DFT results

Task: estimate the r2SCAN+rVV10 result for a shorted capacitor of wurtzite Al0.67Sc0.33N (0001) on Pt(111) and under W-ended WN(0001) (8 cation planes thick, ordered alloy with zigzag chains of the rarer cation, fcc Pt and NiAs-type WN strained to fit the film, abrupt single-domain model, at the top electrode) (remark: this method missed its lab check; includes any change in the interface's bonding).
Answer: ΔΦB for electrons (P away from electrode − P toward electrode) -0.74 eV and effective screening length of the electrodes -0.030 Å

Task: estimate the optB88-vdW//rev-vdW-DF2 result for AlH(CH₃) adsorbed on the Al-terminated (110) face of Al₃Ti after preadsorption of 3.6 N(CH₃)₂ species per nm² (supercell area of 1.4 nm²) (remark: the same calculation in rev-vdW-DF2 missed its lab check on clean surfaces; the layer rearranges into a higher form than its reference, and a lower one may exist).
Answer: ΔEf vs. Al(s) and CH₄(g) -0.38 eV and E_ads − E_ads(clean surface), positive if weaker -0.11 eV

Task: estimate the r2SCAN on PBEsol geometries result for randomly placed Nb atoms on Ti sites in titanium disilicide (TiSi₂) (space group #70) (Ti-site fraction 9%, overall site fraction 2.9/100).
Answer: g(EF), electronic density of states per atom at the Fermi level 0.32 states/(eV atom)

Q: What does LAK on r2SCAN geometries give for an O atom (neighbours Ga at 1.89 Å (which has 3 O), Ga at 1.91 Å (4 O), Ga at 1.92 Å (4 O); 3.58 Å from the defect) at an O vacancy holding one H (charge 0; as H on metal; the missing O was bonded to 4 Ga; nearest metals Ga at 1.7 Å, Ga at 2.2 Å, Ga at 2.2 Å, Ga at 2.3 Å and Ga at 3.4 Å) in amorphous Ga2O3 (remark: a learned potential made the glass; this form is never the stable one in HSE06)?
A: The Ns↑ − Ns↓ in the atom's PAW sphere is 0.010 electrons and the p-electron spin moment of the atom within its PAW sphere is 0.059 electrons.

Q: What does LAK on r2SCAN geometries give for an In atom (bonded to 5 O; to 6 O without the defect; 2.17 Å from the defect) at an O vacancy (charge +2; the missing O was bonded to 4 In; nearest metals In at 2.2 Å, In at 2.4 Å, In at 2.5 Å, In at 2.7 Å and In at 3.6 Å) in amorphous indium gallium zinc oxide with an atomic ratio of In:Ga:Zn = 4:1:1 (remark: such values missed their lab check, which had only other elements; a learned potential made the glass)?
A: The indium-115 quadrupolar coupling C_Q is 298 MHz.

Q: What does HISS give for In on Si's site near the interface of amorphous SiO2 on amorphous InGaZnO4 (0.3 Å into the amorphous SiO2 from interface 2, at a site bonded to 4 O) (remark: one site in one model; involves a charge at which the stack's own anions bond to each other; the same calculation in HSE06 missed its lab check)?
A: The (+1/0) charge transition level above the VBM of amorphous InGaZnO₄ is 0.89 eV.

Q: What does rev-vdW-DF2 + harmonic transition-state theory give for inward diffusion of O at the Ir(100) surface (1.7 O atoms/nm², from its most stable site on the surface to that up to 2.15 Å deep) (remark: this method missed its lab check; the real surface reconstructs, unlike this one)?
A: The log₁₀(k/s⁻¹) at 200 °C is -23.8, the log₁₀(k/s⁻¹) at 300 °C is -17.4 and the log₁₀(k/s⁻¹) at 400 °C is -13.0.

Q: What does LDA give for wurtzite-type ZnS with cadmium substituted on 16.7% of the cation sites (relaxed lattice parameters and positions (zero stress), one Zn₄₀Cd₈S₄₈ SQS, no configurational averaging) (remark: not checked against measurements)?
A: The c-axis longitudinal speed of sound under open-circuit conditions is 5.79 km s⁻¹.

Task: estimate the HSE06-D3(BJ)//r2SCAN+rVV10 result for the reaction La* + 3 F* + 2 H2O(g) → La vacancy + LaF(OH)2(g) + 2 HF(g) at a top La atom (originally bonded to 9 F) on LaF3(0001) (1.33 nm² cell) (remark: r2SCAN+rVV10 missed its lab check on which materials etch).
Answer: overall ΔE per removed atom 7.25 eV

Task: estimate the r2SCAN on r2SCAN+rVV10 geometries result for a C atom (in C6H14O2Ti; bonded to 3 H and C; one of 4 alike) of the adsorbed product of the step O-H* + O-Ti(OiPr)3* → (O)2Ti(OiPr)2* + iPrOH (earlier: Ti(OiPr)4 binds at O-H and loses OiPr as iPrOH) on non-crystalline InGaZnO₄ carrying 6.9 OH per nm² of surface (at a coverage of 0.86/nm²) (remark: one small patch, and a learned potential made the glass; the surface is metastable, as it has a lower form; the product may have lower forms).
Answer: C Bader charge (ground state) 0.01 e, final-state Bader charge of C, including the core-hole charge -1.10 e, Bader electron gain ΔN of the adsorbate in response to core ionization (overestimates the transferred charge) 0.12 and spread of initial-state C 1s binding-energy shifts over like sites (maximum minus minimum) 0.33 eV

Task: estimate the r²SCAN result for an O atom (bonded to 4 Zn; 3.79 Å from the defect) at an O vacancy holding one H (charge +1; as H on metal; the missing O was bonded to 4 Zn; nearest metals Zn at 1.9 Å, Zn at 2.0 Å, Zn at 2.0 Å, Zn at 3.0 Å and Zn at 3.5 Å) in indium zinc oxide (amorphous, 1 In per 3 Zn) (remark: such values missed their lab check; a learned potential made the glass).
Answer: ¹⁷O quadrupole coupling constant (C_Q) 1.65 MHz and asymmetry parameter η of the electric field gradient tensor 0.54

Q: What does r²SCAN give for diffusion of the pair of substitutional Mo and a vacancy on Si sites along the (011) twin boundary in MnP-type NiSi (remark: not checked against measurements)?
A: The energy of the defect at the boundary minus that of the same defect in bulk NiSi is -0.63 eV.

Q: What does r²SCAN give for a native O interstitial paired with a native O interstitial in hafnium(IV) oxide (HfO₂) (space group #29) (charge +2, at a 3-fold site of O, C1 symmetry, local vibrational mode: the 2nd highest of 3, mainly a stretch of O-O)?
A: The share of the mode's kinetic energy (on the O with the 2nd shortest nearest-neighbour distance of the defect's 3) is 0.50 and the mode kinetic energy fraction on O at 1.47 Å from the defect's O is 0.48.

Q: What does r²SCAN give for a Si DB backed by three Si atoms near the Si(001)/HfO₂ interface (0.7 Å into the Si from interface 2, the lower (001) face of Si against HfO2, total charge 0, reaction: Si-H → H in one of that atom's back bonds) (remark: one path at one site in one model; the same calculation in HSE06 missed its lab check)?
A: The activation energy of the forward reaction is 1.24 eV.

Task: estimate the r²SCAN result for a Ga atom (bonded to 5 O; 3.35 Å from the defect) at an O vacancy (charge +2; the missing O was bonded to 4 In; nearest metals In at 2.1 Å, In at 2.2 Å, In at 2.4 Å, In at 2.7 Å and In at 3.2 Å) in amorphous In-Ga oxide (In:Ga = 2:1) (remark: not checked against measurements; a learned potential made the glass; without the cell's charged background, about 0.2 eV higher per unit of positive charge; with the core hole its sign may differ).
Answer: initial-state Ga 1s core-level binding energy shift relative to the Ga average in the defect-free film 0.10 eV and defect-induced initial-state shift in the Ga 1s binding energy of the same atom 0.06 eV

Task: estimate the PBEsol ΔSCF on r2SCAN+rVV10 geometries result for a C atom (in C12H14O3Y; bonded to 3 C and Y; C-C 1.41 to 1.49 Å, C-Y 2.71 Å) of the adsorbed product of the step O-Y(MeCp)2* + O3 → O-Y(MeCp)(MeCpO3)* (earlier: Y(MeCp)3 binds at O-H and loses MeCp as MeCpH) on SiO₂(101) (α-cristobalite, single SiOH: 4.9 nm⁻²) (at a coverage of 0.61/nm²) (remark: not checked against measurements; the product may have lower forms).
Answer: core-level C 1s binding-energy shift (relative to C bonded to 3 C and Y in gaseous Y(MeCp)3) 0.52 eV